Simulation summary

At the PBEsol level, the (110) facet of B2 SmTl (11.0 Å film) shows an average distance from each atom to its closest neighbor of 3.325 angstrom, a distance between the top and bottom atomic planes of the slab of 8.450 angstrom and a shortest interatomic contact of 3.278 angstrom. According to PBEsol, a (001)-cut slab of Mg2Pd4Sn3 (about 9 Å thick ({0001} on the underlying hexagonal axes), with Ga for the outermost Sn) has an average distance from each atom to its closest neighbor of 2.614 angstrom, a height difference Δz between the highest and lowest atoms of 6.684 angstrom and a separation between a replacement atom and the closest atom in the rest of the thin film of 2.547 angstrom. At the HSE06+D3 level, a freestanding sheet of BaSeS (Cmcm, #63) (3 layers) shows an average distance from each atom to its closest neighbor of 2.569 angstrom, a height difference Δz between the highest and lowest atoms of 26.38 angstrom and a mean spacing of neighbouring layers of 9.699 angstrom. At the r2SCAN level, the (11-20) facet of PtAg3 (R-3m, #166) (4.2 Å film) shows an average distance from each atom to its closest neighbor of 2.764 angstrom, a distance between the top and bottom atomic planes of the slab of 2.838 angstrom and a shortest interatomic contact of 2.535 angstrom. At the r2SCAN level, the (110) facet of SrCa4Mg (P4/mmm, #123) (8.5 Å film) shows an average distance from each atom to its closest neighbor of 3.629 angstrom, a distance between the top and bottom atomic planes of the slab of 6.138 angstrom and a shortest interatomic contact of 3.351 angstrom. According to PBEsol, a (100)-cut slab of HfZrSn2S8 (about 12 Å thick, with Se for the outermost S) has an average distance from each atom to its closest neighbor of 2.462 angstrom, a height difference Δz between the highest and lowest atoms of 11.94 angstrom and a separation between a replacement atom and the closest atom in the rest of the thin film of 2.503 angstrom. According to HSE06+D3, a freestanding sheet of indium(III) telluride (C2/m, #12) (2 layers) has an average distance from each atom to its closest neighbor of 2.789 angstrom, a height difference Δz between the highest and lowest atoms of 12.83 angstrom and a mean spacing of neighbouring layers of 7.635 angstrom. According to PBEsol, a (11-20)-cut slab of La4N2O (about 9 Å thick (on the ordered crystal's own axes), with Gd for the outermost La) has an average distance from each atom to its closest neighbor of 2.326 angstrom, a height difference Δz between the highest and lowest atoms of 7.261 angstrom and a separation between a replacement atom and the closest atom in the rest of the thin film of 2.171 angstrom. According to PBEsol, a (11-20)-cut slab of MgSc2Au4In (about 12 Å thick ({110} on the underlying cubic axes), with Sn for the outermost In) has an average distance from each atom to its closest neighbor of 2.808 angstrom, a height difference Δz between the highest and lowest atoms of 9.641 angstrom and a separation between a replacement atom and the closest atom in the rest of the thin film of 2.965 angstrom. At the PBEsol level, the (100) facet of MnNi2Zn (I4/mmm, #139) (3.7 Å film) shows an average distance from each atom to its closest neighbor of 2.431 angstrom, a distance between the top and bottom atomic planes of the slab of 2.113 angstrom and a shortest interatomic contact of 2.414 angstrom. At the HSE06 level, the (110) facet of calcium silicon nitride (I-42d, #122) (3.7 Å film) shows an average distance from each atom to its closest neighbor of 1.820 angstrom, a distance between the top and bottom atomic planes of the slab of 2.324 angstrom and a shortest interatomic contact of 1.636 angstrom. At the r2SCAN level, the (110) facet of MgIrAgIn (F-43m, #216) (4.6 Å film) shows an average distance from each atom to its closest neighbor of 2.697 angstrom, a distance between the top and bottom atomic planes of the slab of 2.628 angstrom and a shortest interatomic contact of 2.633 angstrom. According to r2SCAN, the (110) surface of Ca2HgSn (Fm-3m) (8.0 Å film) has an average distance from each atom to its closest neighbor of 3.257 angstrom, a distance between the top and bottom atomic planes of the slab of 5.527 angstrom and a shortest interatomic contact of 3.238 angstrom. According to PBEsol, the (100) facet of BaPd2GaSb (P4/nmm, #129) (4.6 Å film) has an average distance from each atom to its closest neighbor of 2.658 angstrom, a distance between the top and bottom atomic planes of the slab of 2.709 angstrom and a shortest interatomic contact of 2.480 angstrom. According to r2SCAN, the (100) facet of In3Ga2Sn2 (C2/m, #12) (10.2 Å film) has an average distance from each atom to its closest neighbor of 2.954 angstrom, a distance between the top and bottom atomic planes of the slab of 9.103 angstrom and a shortest interatomic contact of 2.718 angstrom. At the r2SCAN level, the (11-20) facet of KRhSe2 (R3m, #160) (3.8 Å film) shows an average distance from each atom to its closest neighbor of 2.656 angstrom, a distance between the top and bottom atomic planes of the slab of 2.569 angstrom and a shortest interatomic contact of 2.414 angstrom. At the r2SCAN level, the (001) facet of RbInPo (Cmcm, #63) (8.3 Å film) shows an average distance from each atom to its closest neighbor of 3.293 angstrom, a distance between the top and bottom atomic planes of the slab of 5.779 angstrom and a shortest interatomic contact of 3.039 angstrom. According to r2SCAN, the (11-20) surface of CsMoTeO6 (P312) (10.7 Å film) has an average distance from each atom to its closest neighbor of 1.970 angstrom, a distance between the top and bottom atomic planes of the slab of 10.41 angstrom and a shortest interatomic contact of 1.702 angstrom. At the PBEsol level, a (100)-cut slab of Ti2Pt2In (about 7 Å thick (on the ordered crystal's own axes), with Cu for the outermost Pt) shows an average distance from each atom to its closest neighbor of 2.573 angstrom, a height difference Δz between the highest and lowest atoms of 5.504 angstrom and a separation between a replacement atom and the closest atom in the rest of the thin film of 2.596 angstrom. According to r2SCAN, the (11-20) facet of Nb4ZnSnC2 (P-6m2, #187) (7.9 Å film) has an average distance from each atom to its closest neighbor of 2.267 angstrom, a distance between the top and bottom atomic planes of the slab of 7.125 angstrom and a shortest interatomic contact of 2.077 angstrom. At the r2SCAN level, the (110) facet of MnRhNiGa (F-43m, #216) (4.2 Å film) shows an average distance from each atom to its closest neighbor of 2.509 angstrom, a distance between the top and bottom atomic planes of the slab of 2.529 angstrom and a shortest interatomic contact of 2.495 angstrom. At the r2SCAN level, the (100) facet of TiMo2Al2 (P4/mbm, #127) (13.5 Å film) shows an average distance from each atom to its closest neighbor of 2.538 angstrom, a distance between the top and bottom atomic planes of the slab of 12.27 angstrom and a shortest interatomic contact of 2.462 angstrom. According to r2SCAN, the (010) facet of Hf2TiMoN2 (Amm2, #38) (14.9 Å film) has an average distance from each atom to its closest neighbor of 2.117 angstrom, a distance between the top and bottom atomic planes of the slab of 13.94 angstrom and a shortest interatomic contact of 2.054 angstrom. At the r2SCAN+rVV10 level, a freestanding sheet of PbSnTe2 (Amm2, #38) (2 layers) shows an average distance from each atom to its closest neighbor of 2.949 angstrom, a height difference Δz between the highest and lowest atoms of 9.374 angstrom and a mean spacing of neighbouring layers of 6.334 angstrom. According to r2SCAN, the (010) facet of Sr2HfBiO6 (P2_1/c, #14) (8.9 Å film) has an average distance from each atom to its closest neighbor of 2.120 angstrom, a distance between the top and bottom atomic planes of the slab of 7.869 angstrom and a shortest interatomic contact of 1.908 angstrom. According to r2SCAN, the (110) surface of Ru (Fm-3m) (4.0 Å film) has an average distance from each atom to its closest neighbor of 2.494 angstrom, a distance between the top and bottom atomic planes of the slab of 2.432 angstrom and a shortest interatomic contact of 2.432 angstrom. According to r2SCAN, the (11-20) facet of Y3AuZn2 (P-3m1, #164) (5.0 Å film) has an average distance from each atom to its closest neighbor of 2.905 angstrom, a distance between the top and bottom atomic planes of the slab of 2.652 angstrom and a shortest interatomic contact of 2.850 angstrom. At the r2SCAN level, the (101) facet of PtSn4 (P4/nbm, #125) (8.5 Å film) shows an average distance from each atom to its closest neighbor of 2.719 angstrom, a distance between the top and bottom atomic planes of the slab of 7.050 angstrom and a shortest interatomic contact of 2.662 angstrom. According to r2SCAN, the (100) surface of La5P4Sb (C2/m) (12.4 Å film) has an average distance from each atom to its closest neighbor of 2.885 angstrom, a distance between the top and bottom atomic planes of the slab of 10.88 angstrom and a shortest interatomic contact of 2.739 angstrom. According to r2SCAN, the (010) facet of Sc3Hf2ZrN6 (C2/m, #12) (4.8 Å film) has an average distance from each atom to its closest neighbor of 2.190 angstrom, a distance between the top and bottom atomic planes of the slab of 3.066 angstrom and a shortest interatomic contact of 2.172 angstrom. At the PBEsol level, the (110) facet of MgZr4Zn (P4/mmm, #123) (8.9 Å film) shows an average distance from each atom to its closest neighbor of 2.923 angstrom, a distance between the top and bottom atomic planes of the slab of 6.790 angstrom and a shortest interatomic contact of 2.832 angstrom. At the HSE06 level, the (100) surface of Ag2Al2SSe3 (C2) (5.4 Å film) shows an average distance from each atom to its closest neighbor of 2.315 angstrom, a distance between the top and bottom atomic planes of the slab of 6.030 angstrom and a shortest interatomic contact of 2.240 angstrom.